First-principles data

| compound | symmetry | method | remark | result | measured |
|---|---|---|---|---|---|
| AsP | C2/m, monoclinic | r2SCAN+rVV10 | - | single-crystal elastic constant C11 52.3 GPa; single-crystal elastic constant C12 14.5 GPa; single-crystal elastic constant C13 38.0 GPa; single-crystal elastic constant C22 154 GPa; single-crystal elastic constant C23 67.8 GPa; single-crystal elastic constant C33 121 GPa | - |
| NbPtCu | P-6m2 | DFT-r2SCAN | - | ħω_p 6.20 eV; rms Fermi velocity ⟨v_F²⟩^(1/2) 5.86 ×10⁵ m/s; ρ·λ 7.80 ×10⁻¹⁶ Ω m²; minimum plasma frequency 5.72 eV; largest principal value of ωp 7.06 eV; electrical resistivity times electron mean free path (ρ·λ) for transport along the best axis 6.07 ×10⁻¹⁶ Ω m² | - |
| Co3Ga2Mo | P4/mmm, tetragonal | DFT-r2SCAN | metallic, and in good metals electrons carry most of the heat | ratio of bulk to shear moduli (K/G) 1.77; longitudinal acoustic velocity 5.70 km/s; vt 3.23 km/s; Debye velocity 3.60 km/s; ΘD 465 K; κ_min 1.3 W/mK | - |
| AuGa8Y2 | P4/mmm, tetragonal | DFT-r2SCAN | - | ħω_p 5.12 eV; rms Fermi velocity ⟨v_F²⟩^(1/2) 7.63 ×10⁵ m/s; ρ·λ 15.2 ×10⁻¹⁶ Ω m²; minimum plasma frequency 3.87 eV; largest principal value of ωp 5.64 eV; electrical resistivity times electron mean free path (ρ·λ) for transport along the best axis 12.9 ×10⁻¹⁶ Ω m² | - |
| Au2GaAlSe4 | I-4 | r2SCAN+rVV10 | - | selenium 4p occupation number per atom 4.6; normalized first moment of the occupied Se 4p projected density of states about the VBM -3.79 eV | - |
| C2Sc3Se2Y | P3m1, trigonal | DFT-r2SCAN | - | E_form -1.36 eV per atom | - |
| Na2O8Sn3Sr | R3m, rhombohedral | r2SCAN with spin–orbit coupling | - | energy separation of the spin-split valence bands 0.00 meV; spin splitting of the conduction band 0.00 meV | - |
| Nd2ScSi2 | P4/mbm | DFT-r2SCAN | - | unscreened Drude plasma energy 2.27 eV; smallest principal value of unscreened ħω_p 2.14 eV; lowest plasmon energy ħω_pl 14.22 eV; solar absorptance at zero transmittance 51 %; luminous transmittance of a 10 nm thick film 28 %; hyperbolic bandwidth 0.00 eV | - |
| CaCs4F12Ni3 | R-3m, rhombohedral | r2SCAN+U | - | hydrostatic pressure coefficient of the energy gap 23.8 meV/GPa; calculated slope of Eg versus the natural logarithm of volume -1.23 eV; calculated direct-gap volume deformation potential aV -1.29 eV; logarithmic volume derivative of the magnetic moment -0.01; bulk modulus 51.6 GPa | - |
| LuAlO3 (LuAP) | Imma, orthorhombic | DFT-r2SCAN | - | modulus of rigidity (G) 108 GPa; tensile modulus 277 GPa; ν 0.28; ρ_calc 8.37 g/cm³; bulk modulus 207 GPa; universal anisotropy index (5G_V/GR + KV/KR − 6) 0.42 | LuAlO3 (Pnma): density = 8.4 g/cm³ (298 K, Ce-activated) |
| Au3Y4Zn | Pmm2, orthorhombic | DFT-r2SCAN | - | reflectivity at 450 nm 47 %; reflectivity at 550 nm 60 %; reflectivity at 633 nm 63 %; reflectivity at 650 nm 64 % | - |
| Fe2GeI8 | C2/m | r2SCAN+U+rVV10 | - | energy offset ΔE to the next same-spin valence band 0.00 eV | - |
| Cu9MgSb2 | R-3m, rhombohedral | DFT-r2SCAN | - | average volume of magnesium atoms by Bader partitioning 6.4 Å3; average volume of copper atoms by Bader partitioning 13.7 Å3; average volume of antimony atoms by Bader partitioning 23.0 Å3 | - |
| Br5Cs2CuTl | Cmc21, orthorhombic | r2SCAN+U+rVV10 | - | hull distance 76 meV per atom; ρ_calc 4.79 g/cm³; ΔHf (incl. SOC) -1.215 eV per atom | - |
| ordered Ta0.75Nb0.25V2 | P3m1, trigonal | DFT-r2SCAN | - | imaginary part of the interband dielectric function at 3 eV 20; imaginary part of the interband dielectric function at 5 eV 17 | - |
| CuYZn2 | Cmcm, orthorhombic | DFT-r2SCAN | - | imaginary part of the interband dielectric function at 0.5 eV 63; imaginary part of the interband dielectric function at 0.75 eV 53; imaginary part of the interband dielectric function at 1 eV 36; imaginary part of the interband dielectric function at 1.25 eV 23; imaginary part of the interband dielectric function at 1.5 eV 18; imaginary part of the interband dielectric function at 2 eV 21 | - |
| BaThBr6 | Pmma | r2SCAN with spin–orbit coupling | - | energy separation of the spin-split valence bands 0.00 meV; spin-splitting parameter α of the valence band 0.00 eV Å; spin splitting of the conduction band 0.00 meV; spin-splitting coefficient α for conduction electrons 0.00 eV Å | - |
| NaAgZr2F11 | P-1 | DFT-r2SCAN | - | average volume of sodium atoms by Bader partitioning 8.7 Å3; average volume of silver atoms by Bader partitioning 15.2 Å3; average volume of zirconium atoms by Bader partitioning 9.6 Å3; average volume of fluorine atoms by Bader partitioning 16.0 Å3 | - |
| F6MnW | R-3, rhombohedral | r2SCAN+U | - | E_form -2.81 eV per atom | - |
| Cd3Tm | Cmcm, orthorhombic | DFT-r2SCAN | - | avg. Bader charge (Tm) 1.45 e; avg. Bader charge (Cd) -0.48 e | - |
| Ba4FeO12Re2 | C2/m, monoclinic | r2SCAN+U shifted to the HSE06 gap | - | n(0) 2.45; ε_inf 5.99; real refractive index (589 nm) 2.16; long-wavelength birefringence 0.181; optical birefringence at 589 nm 0.586; optical absorption edge at 1 μm⁻¹ (direct transitions only) 1.38 eV | - |
| Sr5Pt2Ag | I4/mcm | DFT-r2SCAN | - | bulk elastic modulus 32 GPa | - |
| CuLa2S5Y | Pnma, orthorhombic | DFT-r2SCAN | - | Cu–S nearest-neighbor distance 2.27 angstrom; Y–S nearest-neighbor distance 2.67 angstrom; La–S nearest-neighbor distance 2.94 angstrom | - |
| AlIr4Sc3 | Pmmm, orthorhombic | DFT-r2SCAN | - | absorption cross section per unit volume of a small sphere in water from 400 to 700 nm 19 μm²/μm³; absorption cross section per unit volume of a small sphere in water from 700 to 1350 nm 4.7 μm²/μm³ | - |
| F8H2IrK2 | P21/c, monoclinic | DFT-r2SCAN | - | magnetic moment at the Ir site 0.50 Bohr magnetons | - |
| Ba2Mg2SnSi | P4mm | DFT-r2SCAN | - | 5d-projected local density of states at the Fermi level per eV per barium atom 0.086; 5s-projected local density of states at the Fermi level per eV per tin atom 0.001; 5p-projected local density of states at the Fermi level per eV per tin atom 0.18; 3p-projected local density of states at the Fermi level per eV per silicon atom 0.13 | - |
| Ag4Au2Sr3 | C2/m, monoclinic | DFT-r2SCAN | - | ρλ along the worst axis 28.2 ×10⁻¹⁶ Ω m² | - |
| Os3Re | P63/mmc, hexagonal | DFT-r2SCAN | - | electric field gradient Vzz at Re -9.08 ×10²¹ V/m²; EFG asymmetry parameter η at the Re site 0.00; abs(CQ) for Re 426 MHz; frequency of the uppermost Re NQR line 128 MHz | - |
| CaRuPd2Ga4 | R-3m | DFT-r2SCAN | - | unscreened Drude plasma energy 4.18 eV; smallest principal value of unscreened ħω_p 2.12 eV; lowest plasmon energy ħω_pl 14.47 eV; solar absorptance at zero transmittance 46 %; luminous transmittance of a 10 nm thick film 29 %; hyperbolic bandwidth 0.00 eV | - |
| AlHSe2 | Pma2, orthorhombic | r2SCAN with spin–orbit coupling | - | energy separation of the spin-split valence bands 28 meV; spin-splitting parameter α of the valence band 0.33 eV Å; spin splitting of the conduction band 16 meV | - |
| BaTeSe4 | C2/c | r2SCAN+rVV10 | - | electric field gradient Vzz at Ba -8.15 ×10²¹ V/m²; EFG asymmetry parameter η at the Ba site 0.82; abs(CQ) for Ba 46.5 MHz; frequency of the uppermost Ba NQR line 25.7 MHz; electric field gradient Vzz at Te -109 ×10²¹ V/m²; EFG asymmetry parameter η at the Te site 0.02 | - |
| C2LaMn2 | Fddd, orthorhombic | DFT-r2SCAN | - | maximum sphere-projected spin moment 2.24 Bohr magnetons; energy of the lowest competing magnetic order relative to the lowest altermagnetic order -135 meV per magnetic atom | - |